First-principles data

Within PET-OMat-S (machine-learned potential), AuInSeTe (space group R3m, #160) is found to have a lowest optical phonon at the zone centre (negative if imaginary) of 25.09 cm⁻¹.

Within PET-OMat-S (machine-learned potential), neutral Zn_Cd in CdSe2Zn (space group P-4m2, #115) (32-site supercell, all Δμ = 0 relative to the elemental phases) is found to have a formation energy of -0.15 eV.

Within DFT-PBEsol, BrCdCl5Cs2Pb (space group Pmmm, #47) is found to have a hole mass (harmonic mean over directions) of 0.247 m_e.

AlAs4Ga6InP4 (space group P1, #1) was studied in HSE03 (remark: doubtful: it includes the strain energy of another functional's geometry), where its energy of mixing from InGa3P2As2 and AlGa3P2As2 in the Cm structure equals 1.240 meV/atom.

Within DFT-PBEsol, a Pb4Se5Sn(010) slab (space group R-3m, #166) (4.3 Å slab) is found to have a surface energy of 0.27 J/m2.

The (001) surface of NaIn (space group Fd-3m) (7.4 Å film) was studied in PET-OMAD-S (machine-learned potential), where its surface energy equals 0.48 J/m2.

Within DFT-PBE, an AsGa3P2(010) slab (space group Imm2, #44) (11.8 Å slab) is found to have a surface energy of 0.74 J/m2.

Within PW91, NbV (space group Cmmm) is found to have a density of states within about 0.2 eV of the Fermi level of 1.606 states/eV per atom and a mean Fermi velocity of 3.982 10⁵ m/s.

NaLi2N3C3O3 (space group Cm) was studied in DFT-PBE, where its density equals 1.789 g/cm³, its mean distance to the nearest neighbour equals 1.458 Å, its lattice constant a equals 6.050 Å, its lattice constant b equals 10.22 Å, its lattice constant c equals 5.141 Å and its β of the conventional cell equals 108.0 °.

The (100) surface of WTiO4 (space group Imm2) (6.0 Å film) was studied in DFT-PBE, where its ionization energy equals 4.14 eV.

Within HSE06@PBE, the (10-10) surface of wurtzite ZnO (space group P63mc) (11.2 Å film) is found to have an electron affinity of 4.76 eV. Experimentally, it has an electron affinity of 4.6 eV (single crystal, (10-10) face, sputtered and annealed, extrapolated to time zero after annealing, ARUPS).

The (001) surface of ε-FeSi (space group P213) (6.6 Å film) was studied in CHGNet 0.3.0 (machine-learned potential), where its surface energy equals 0.94 J/m2.

Within HSE06@PBE, an As2BGa(11-20) slab (space group R3m, #160) (11.2 Å slab) is found to have an ionization energy of 5.03 eV.

The (110) surface of zircon-type ScPO4 (space group I41/amd) (9.3 Å film) was studied in r²SCAN+rVV10 (remark: doubtful: it includes the strain energy of another functional's geometry), where its surface energy equals 1.24 J/m2.

Within r²SCAN+D3(BJ), W_Mo in MoNbS2Se2 (space group P3m1, #156) (1 out of 4) is found to have a lattice constant a of 3.313 Å, a lattice constant c of 12.54 Å, a mean distance from the doped site to its 6 nearest neighbours of 2.478 Å and a change in volume per atom of -0.007 %.

a C3Ge2Si4Sn(100) slab (space group I-4m2, #119) (3.5 Å slab) was studied in DFT-PBEsol, where its surface energy equals 0.94 J/m2.

Pt_Ni (14-fold site) in B6Mg3Ni20 (space group Fm-3m, #225) (1 out of 20) was studied in DFT-r2SCAN (remark: doubtful: it includes the strain energy of another functional's geometry), where its substitution energy equals -0.26 eV.

a CuPt-ordered AlAs2Ga(11-20) slab (8.1 Å slab) was studied in PBE+D3(BJ), where its computed smallest direct gap equals 1.392 eV.

Ga_Ge (3-fold site) in Cr3Ge2 (space group P-6m2, #187) (1 out of 12) was studied in DFT (LDA), where its density of states within about 0.4 eV of the Fermi level equals 0.769 states/eV per atom.

zinc-blende GaN was studied in DFT-PBEsol, where its lattice constant a equals 4.496 Å. Experiment gives GaN (F-43m) a = 4.5 Å (cubic).

The (001) surface of ZrS (space group P4/nmm) (10.7 Å film) was studied in DFT (LDA), where its mean distance to the nearest neighbour equals 2.541 Å, its distance between the film's outermost nuclei equals 8.526 Å and its shortest distance between two atoms equals 2.506 Å.

Within DFT (LDA), neutral V_In (site 5 of 6) in As3In4Sb (space group Cm, #8) (32-site supercell, all Δμ = 0 relative to the elemental phases) (remark: doubtful: it includes the strain energy of another functional's geometry) is found to have a formation energy of 2.89 eV.

Within PBE+U, a HfO4Ti(100) slab (space group I-4m2, #119) (3.9 Å slab) is found to have a surface energy of 0.73 J/m2.

Within DFT-PBEsol, a Cu3InO2(0001) slab (space group R-3m, #166) (9.7 Å slab) is found to have a work function of 4.58 eV.